Computed values

We ran r2SCAN+rVV10 on amorphous Zr36Hf26Nb23Y15 oxide (remark: a learned potential made the glass) and found that its specific heat capacity in the harmonic approximation at 100 K is 0.156 J/g·K, its specific heat capacity in the harmonic approximation at 150 K is 0.241 J/g·K, its specific heat capacity in the harmonic approximation at 200 K is 0.307 J/g·K, its specific heat capacity in the harmonic approximation at 250 K is 0.356 J/g·K, its specific heat capacity in the harmonic approximation at 300 K is 0.391 J/g·K and its specific heat capacity in the harmonic approximation at 400 K is 0.436 J/g·K.

When non-crystalline Ge0.49S0.51 is calculated with r2SCAN+rVV10 (remark: a learned potential made the glass), the specific heat capacity in the harmonic approximation at 100 K is 0.272 J/g·K, the specific heat capacity in the harmonic approximation at 150 K is 0.351 J/g·K, the specific heat capacity in the harmonic approximation at 200 K is 0.396 J/g·K, the specific heat capacity in the harmonic approximation at 250 K is 0.422 J/g·K, the specific heat capacity in the harmonic approximation at 300 K is 0.438 J/g·K and the specific heat capacity in the harmonic approximation at 400 K is 0.455 J/g·K.

We ran r²SCAN on a-Fe0.61Ti0.09B0.07P0.23 (remark: a learned potential made the glass) and found that its specific heat capacity in the harmonic approximation at 500 K is 0.514 J/g·K and its specific heat capacity in the harmonic approximation at 600 K is 0.521 J/g·K.

When non-crystalline SiBOxNy (Si:B = 65:35, O:N = 45:55) is calculated with r2SCAN+rVV10 (remark: a learned potential made the glass), the specific heat capacity in the harmonic approximation at 100 K is 0.207 J/g·K, the specific heat capacity in the harmonic approximation at 150 K is 0.361 J/g·K, the specific heat capacity in the harmonic approximation at 200 K is 0.504 J/g·K, the specific heat capacity in the harmonic approximation at 250 K is 0.632 J/g·K, the specific heat capacity in the harmonic approximation at 300 K is 0.743 J/g·K and the specific heat capacity in the harmonic approximation at 400 K is 0.916 J/g·K.

When non-crystalline Si0.71P0.15Al0.14O2.005 is calculated with r2SCAN+rVV10 (remark: a learned potential made the glass; the cells have voids), the specific heat capacity in the harmonic approximation at 100 K is 0.262 J/g·K, the specific heat capacity in the harmonic approximation at 150 K is 0.413 J/g·K, the specific heat capacity in the harmonic approximation at 200 K is 0.540 J/g·K, the specific heat capacity in the harmonic approximation at 250 K is 0.647 J/g·K, the specific heat capacity in the harmonic approximation at 300 K is 0.737 J/g·K and the specific heat capacity in the harmonic approximation at 400 K is 0.875 J/g·K.

When non-crystalline Si–B–C (10 at.% Si, 42 at.% B and 48 at.% C, density 2.847 g/cm³) is calculated with r2SCAN+rVV10 (remark: a learned potential made the glass; the glass is under strong stress), the specific heat capacity in the harmonic approximation at 100 K is 0.131 J/g·K, the specific heat capacity in the harmonic approximation at 150 K is 0.303 J/g·K, the specific heat capacity in the harmonic approximation at 200 K is 0.494 J/g·K, the specific heat capacity in the harmonic approximation at 250 K is 0.682 J/g·K, the specific heat capacity in the harmonic approximation at 300 K is 0.853 J/g·K and the specific heat capacity in the harmonic approximation at 400 K is 1.13 J/g·K.

When non-crystalline Sb0.4Te0.26Se0.34 is calculated with r2SCAN+rVV10 (remark: a learned potential made the glass), the specific heat capacity in the harmonic approximation at 500 K is 0.227 J/g·K and the specific heat capacity in the harmonic approximation at 600 K is 0.228 J/g·K.

When non-crystalline Hf0.52Ta0.48O2.24 is calculated with r2SCAN+rVV10 (remark: a learned potential made the glass), the specific heat capacity in the harmonic approximation at 100 K is 0.119 J/g·K, the specific heat capacity in the harmonic approximation at 150 K is 0.176 J/g·K, the specific heat capacity in the harmonic approximation at 200 K is 0.221 J/g·K, the specific heat capacity in the harmonic approximation at 250 K is 0.254 J/g·K, the specific heat capacity in the harmonic approximation at 300 K is 0.280 J/g·K and the specific heat capacity in the harmonic approximation at 400 K is 0.313 J/g·K.

When amorphous Fe67P18Si10B5 is calculated with r²SCAN (remark: a learned potential made the glass), the specific heat capacity in the harmonic approximation at 500 K is 0.513 J/g·K and the specific heat capacity in the harmonic approximation at 600 K is 0.520 J/g·K.

When non-crystalline Ta0.4Zr0.4Ge0.2O2.2 is calculated with r2SCAN+rVV10 (remark: a learned potential made the glass), the specific heat capacity in the harmonic approximation at 500 K is 0.442 J/g·K and the specific heat capacity in the harmonic approximation at 600 K is 0.459 J/g·K.

We ran r2SCAN+rVV10 on non-crystalline Si0.14Sb0.15Se0.71 (remark: a learned potential made the glass) and found that its specific heat capacity in the harmonic approximation at 100 K is 0.213 J/g·K, its specific heat capacity in the harmonic approximation at 150 K is 0.253 J/g·K, its specific heat capacity in the harmonic approximation at 200 K is 0.275 J/g·K, its specific heat capacity in the harmonic approximation at 250 K is 0.288 J/g·K, its specific heat capacity in the harmonic approximation at 300 K is 0.296 J/g·K and its specific heat capacity in the harmonic approximation at 400 K is 0.305 J/g·K.

When non-crystalline Ta0.54Ti0.36Bi0.1O2.22 is calculated with r2SCAN+rVV10 (remark: a learned potential made the glass), the specific heat capacity in the harmonic approximation at 100 K is 0.145 J/g·K, the specific heat capacity in the harmonic approximation at 150 K is 0.217 J/g·K, the specific heat capacity in the harmonic approximation at 200 K is 0.273 J/g·K, the specific heat capacity in the harmonic approximation at 250 K is 0.315 J/g·K, the specific heat capacity in the harmonic approximation at 300 K is 0.347 J/g·K and the specific heat capacity in the harmonic approximation at 400 K is 0.388 J/g·K.

We ran r2SCAN+rVV10 on non-crystalline Ga–Zn–O (28.6 at.% Ga, 14.3 at.% Zn and 57.1 at.% O) (remark: a learned potential made the glass) and found that its specific heat capacity in the harmonic approximation at 500 K is 0.580 J/g·K and its specific heat capacity in the harmonic approximation at 600 K is 0.599 J/g·K.

We ran r2SCAN+rVV10 on non-crystalline Sn0.66Hf0.18In0.16O1.92 (remark: a learned potential made the glass) and found that its specific heat capacity in the harmonic approximation at 500 K is 0.408 J/g·K and its specific heat capacity in the harmonic approximation at 600 K is 0.422 J/g·K.

We ran r2SCAN+rVV10 on amorphous Hf65Sc35 oxynitride with 50% N (remark: a learned potential made the glass) and found that its specific heat capacity in the harmonic approximation at 100 K is 0.124 J/g·K, its specific heat capacity in the harmonic approximation at 150 K is 0.187 J/g·K, its specific heat capacity in the harmonic approximation at 200 K is 0.237 J/g·K, its specific heat capacity in the harmonic approximation at 250 K is 0.274 J/g·K, its specific heat capacity in the harmonic approximation at 300 K is 0.302 J/g·K and its specific heat capacity in the harmonic approximation at 400 K is 0.337 J/g·K.

We ran r²SCAN on a-Zr0.51Ta0.19Cu0.1P0.2 (remark: a learned potential made the glass) and found that its specific heat capacity in the harmonic approximation at 500 K is 0.260 J/g·K and its specific heat capacity in the harmonic approximation at 600 K is 0.262 J/g·K.

We ran r2SCAN+rVV10 on amorphous Si58Al16Ti15B11 oxide (remark: a learned potential made the glass; the cells have voids) and found that its specific heat capacity in the harmonic approximation at 500 K is 0.962 J/g·K and its specific heat capacity in the harmonic approximation at 600 K is 1.02 J/g·K.

When non-crystalline Sb–S (50 at.% Sb and 50 at.% S) is calculated with r2SCAN+rVV10 (remark: a learned potential made the glass), the specific heat capacity in the harmonic approximation at 100 K is 0.214 J/g·K, the specific heat capacity in the harmonic approximation at 150 K is 0.259 J/g·K, the specific heat capacity in the harmonic approximation at 200 K is 0.283 J/g·K, the specific heat capacity in the harmonic approximation at 250 K is 0.296 J/g·K, the specific heat capacity in the harmonic approximation at 300 K is 0.304 J/g·K and the specific heat capacity in the harmonic approximation at 400 K is 0.312 J/g·K.

When non-crystalline As0.32Te0.29Se0.39 is calculated with r2SCAN+rVV10 (remark: a learned potential made the glass), the specific heat capacity in the harmonic approximation at 500 K is 0.268 J/g·K and the specific heat capacity in the harmonic approximation at 600 K is 0.269 J/g·K.

We ran r2SCAN+rVV10 on non-crystalline Zr0.57Hf0.43O2 (remark: a learned potential made the glass) and found that its specific heat capacity in the harmonic approximation at 100 K is 0.141 J/g·K, its specific heat capacity in the harmonic approximation at 150 K is 0.217 J/g·K, its specific heat capacity in the harmonic approximation at 200 K is 0.277 J/g·K, its specific heat capacity in the harmonic approximation at 250 K is 0.321 J/g·K, its specific heat capacity in the harmonic approximation at 300 K is 0.353 J/g·K and its specific heat capacity in the harmonic approximation at 400 K is 0.394 J/g·K.

When amorphous Si67B19Al14 oxynitride with 60% N is calculated with r2SCAN+rVV10 (remark: a learned potential made the glass), the specific heat capacity in the harmonic approximation at 100 K is 0.198 J/g·K, the specific heat capacity in the harmonic approximation at 150 K is 0.354 J/g·K, the specific heat capacity in the harmonic approximation at 200 K is 0.498 J/g·K, the specific heat capacity in the harmonic approximation at 250 K is 0.624 J/g·K, the specific heat capacity in the harmonic approximation at 300 K is 0.732 J/g·K and the specific heat capacity in the harmonic approximation at 400 K is 0.896 J/g·K.

We ran r2SCAN+rVV10 on non-crystalline Sn0.34Ga0.28Zn0.26Si0.12O1.6 (remark: a learned potential made the glass) and found that its specific heat capacity in the harmonic approximation at 500 K is 0.539 J/g·K and its specific heat capacity in the harmonic approximation at 600 K is 0.559 J/g·K.

When non-crystalline HfLuOxNy (Hf:Lu = 87:13, O:N = 69:31) is calculated with r2SCAN+rVV10 (remark: a learned potential made the glass), the specific heat capacity in the harmonic approximation at 500 K is 0.293 J/g·K and the specific heat capacity in the harmonic approximation at 600 K is 0.303 J/g·K.

When non-crystalline Si0.6Na0.33B0.07O1.47 is calculated with r2SCAN+rVV10 (remark: a learned potential made the glass), the specific heat capacity in the harmonic approximation at 100 K is 0.338 J/g·K, the specific heat capacity in the harmonic approximation at 150 K is 0.497 J/g·K, the specific heat capacity in the harmonic approximation at 200 K is 0.623 J/g·K, the specific heat capacity in the harmonic approximation at 250 K is 0.725 J/g·K, the specific heat capacity in the harmonic approximation at 300 K is 0.810 J/g·K and the specific heat capacity in the harmonic approximation at 400 K is 0.936 J/g·K.

We ran r2SCAN+rVV10 on non-crystalline Ge0.51Ti0.49O2 (remark: a learned potential made the glass) and found that its specific heat capacity in the harmonic approximation at 100 K is 0.228 J/g·K, its specific heat capacity in the harmonic approximation at 150 K is 0.348 J/g·K, its specific heat capacity in the harmonic approximation at 200 K is 0.442 J/g·K, its specific heat capacity in the harmonic approximation at 250 K is 0.516 J/g·K, its specific heat capacity in the harmonic approximation at 300 K is 0.574 J/g·K and its specific heat capacity in the harmonic approximation at 400 K is 0.651 J/g·K.

When non-crystalline Si-H (27 at.% H, balance Si, density 2.288 g/cm³) is calculated with r2SCAN+rVV10 (remark: a learned potential made the glass), the specific heat capacity in the harmonic approximation at 500 K is 0.979 J/g·K and the specific heat capacity in the harmonic approximation at 600 K is 1.02 J/g·K.

When non-crystalline Al0.68Hf0.27La0.05O1.635 is calculated with r2SCAN+rVV10 (remark: a learned potential made the glass), the specific heat capacity in the harmonic approximation at 100 K is 0.155 J/g·K, the specific heat capacity in the harmonic approximation at 150 K is 0.252 J/g·K, the specific heat capacity in the harmonic approximation at 200 K is 0.335 J/g·K, the specific heat capacity in the harmonic approximation at 250 K is 0.401 J/g·K, the specific heat capacity in the harmonic approximation at 300 K is 0.453 J/g·K and the specific heat capacity in the harmonic approximation at 400 K is 0.522 J/g·K.

When non-crystalline HfLaYOxNy (Hf:La:Y = 70:23:7, O:N = 57:43) is calculated with r2SCAN+rVV10 (remark: a learned potential made the glass), the specific heat capacity in the harmonic approximation at 100 K is 0.124 J/g·K, the specific heat capacity in the harmonic approximation at 150 K is 0.175 J/g·K, the specific heat capacity in the harmonic approximation at 200 K is 0.215 J/g·K, the specific heat capacity in the harmonic approximation at 250 K is 0.244 J/g·K, the specific heat capacity in the harmonic approximation at 300 K is 0.265 J/g·K and the specific heat capacity in the harmonic approximation at 400 K is 0.291 J/g·K.

When non-crystalline Ta0.52Ge0.26Ti0.22O2.26 is calculated with r2SCAN+rVV10 (remark: a learned potential made the glass), the specific heat capacity in the harmonic approximation at 500 K is 0.444 J/g·K and the specific heat capacity in the harmonic approximation at 600 K is 0.461 J/g·K.

We ran r2SCAN+rVV10 on non-crystalline Si-N-B-H (21 at.% N, 11 at.% B and 8 at.% H, balance Si, density 2.279 g/cm³) (remark: a learned potential made the glass; the alloy has partly unmixed) and found that its specific heat capacity in the harmonic approximation at 500 K is 0.966 J/g·K and its specific heat capacity in the harmonic approximation at 600 K is 1.02 J/g·K.

We ran r2SCAN+rVV10 on non-crystalline In0.07Te0.24Se0.69 (remark: a learned potential made the glass) and found that its specific heat capacity in the harmonic approximation at 500 K is 0.264 J/g·K and its specific heat capacity in the harmonic approximation at 600 K is 0.265 J/g·K.

We ran r2SCAN+rVV10 on amorphous Si38Se62 (remark: a learned potential made the glass) and found that its specific heat capacity in the harmonic approximation at 100 K is 0.226 J/g·K, its specific heat capacity in the harmonic approximation at 150 K is 0.286 J/g·K, its specific heat capacity in the harmonic approximation at 200 K is 0.326 J/g·K, its specific heat capacity in the harmonic approximation at 250 K is 0.351 J/g·K, its specific heat capacity in the harmonic approximation at 300 K is 0.368 J/g·K and its specific heat capacity in the harmonic approximation at 400 K is 0.388 J/g·K.